DFT results

Q: What does r²SCAN+U give for KMnCl3·2H2O (P-1, no. 2)?
A: The specific heat at constant volume at 298 K is 0.814 kJ/(kg K).

Task: estimate the r²SCAN+rVV10 result for VOF3 (P21/c).
Answer: specific heat at constant volume at 298 K 0.756 kJ/(kg K)

Q: What does r²SCAN+rVV10 give for BiMnSe2Br (Pnma, no. 62)?
A: The specific heat at constant volume at 298 K is 0.241 kJ/(kg K).

Q: What does r²SCAN+U give for CaYMo2O8 (I-4)?
A: The specific heat at constant volume at 298 K is 0.505 kJ/(kg K).

Task: estimate the r²SCAN result for strontium pyroniobate (C2/m, no. 12).
Answer: specific heat at constant volume at 298 K 0.453 kJ/(kg K)

Q: What does r²SCAN+rVV10 give for K8TiAs4 (Fd-3m)?
A: The specific heat at constant volume at 298 K is 0.475 kJ/(kg K).

Q: What does r²SCAN give for Na2ZnPt2O6 (C2/m, no. 12)?
A: The specific heat at constant volume at 298 K is 0.355 kJ/(kg K).

Q: What does r²SCAN+rVV10 give for CdZnSe2 (P3m1, no. 156)?
A: The specific heat at constant volume at 298 K is 0.284 kJ/(kg K).

Task: estimate the r²SCAN result for SmSF (P4/nmm, no. 129).
Answer: specific heat at constant volume at 298 K 0.336 kJ/(kg K)

Q: What does r²SCAN+rVV10 give for hafnium tetrachloride (P2/c, no. 13)?
A: The specific heat at constant volume at 298 K is 0.360 kJ/(kg K).

Task: estimate the r²SCAN result for pavonite (AgBi3S5).
Answer: specific heat at constant volume at 298 K 0.239 kJ/(kg K)

Task: estimate the r²SCAN+rVV10 result for In2SiS3 (P-1, no. 2).
Answer: specific heat at constant volume at 298 K 0.378 kJ/(kg K)

Q: What does r²SCAN+rVV10 give for Ca2SiSe4 (Pnma)?
A: The specific heat at constant volume at 298 K is 0.380 kJ/(kg K).

Task: estimate the r²SCAN+U result for Ca2MnO3 (Immm, no. 71).
Answer: specific heat at constant volume at 298 K 0.690 kJ/(kg K)

Q: What does r²SCAN+rVV10 give for LaYSe3 (Pnma)?
A: The specific heat at constant volume at 298 K is 0.259 kJ/(kg K).

Q: What does r²SCAN+rVV10 give for As2TeSe2 (C2/m, no. 12)?
A: The specific heat at constant volume at 298 K is 0.276 kJ/(kg K).

Q: What does r²SCAN give for Mg5MnSe6 (C2/m, no. 12)?
A: The specific heat at constant volume at 298 K is 0.436 kJ/(kg K).

Task: estimate the r²SCAN result for BaZn2(PO4)2 (P21/c).
Answer: specific heat at constant volume at 298 K 0.486 kJ/(kg K)

Q: What does r²SCAN+U give for MgCrV(PO4)2F2 (P-1, no. 2)?
A: The specific heat at constant volume at 298 K is 0.703 kJ/(kg K).

Q: What does r²SCAN give for YBS3 (P2_1/c, no. 14)?
A: The specific heat at constant volume at 298 K is 0.516 kJ/(kg K).

Q: What does r²SCAN give for GaAl2N3 (Cm)?
A: The specific heat at constant volume at 298 K is 0.570 kJ/(kg K).

Q: What does r²SCAN+U give for Fe2SiO4 (R-3)?
A: The specific heat at constant volume at 298 K is 0.615 kJ/(kg K).

Q: What does r²SCAN give for Cd3BeO4 (Pmn2_1, no. 31)?
A: The specific heat at constant volume at 298 K is 0.378 kJ/(kg K).

Task: estimate the r²SCAN+rVV10 result for PtSnS4 (P2/m, no. 10).
Answer: specific heat at constant volume at 298 K 0.300 kJ/(kg K)

Q: What does r²SCAN give for PrZr2F11 (Ibam, no. 72)?
A: The specific heat at constant volume at 298 K is 0.555 kJ/(kg K).

Q: What does r²SCAN give for CuAl5Se8 (P-42m, no. 111)?
A: The specific heat at constant volume at 298 K is 0.381 kJ/(kg K).

Q: What does r²SCAN+rVV10 give for Li(NH3)I (Cmc2_1, no. 36)?
A: The specific heat at constant volume at 298 K is 0.591 kJ/(kg K).

Task: estimate the r²SCAN result for Na3Li3Sc2F12 (Ia-3d).
Answer: specific heat at constant volume at 298 K 1.02 kJ/(kg K)

Q: What does r²SCAN+rVV10 give for cesium plutonyl chloride (C2/m, no. 12)?
A: The specific heat at constant volume at 298 K is 0.297 kJ/(kg K).

Task: estimate the r²SCAN+rVV10 result for Cs4Au2BiSb (Amm2, no. 38).
Answer: specific heat at constant volume at 298 K 0.157 kJ/(kg K)

Q: What does r²SCAN give for ScOF (P21/c)?
A: The specific heat at constant volume at 298 K is 0.741 kJ/(kg K).

Q: What does r²SCAN give for ZnInF5 (C2/c)?
A: The specific heat at constant volume at 298 K is 0.546 kJ/(kg K).